Q: What does r2SCAN meta-GGA give for sodium zinc orthosilicate (Pc)?
A: The shortest bond length from Si to its first coordination sphere is 1.637 Å and the longest Si bond length in the first coordination shell is 1.644 Å.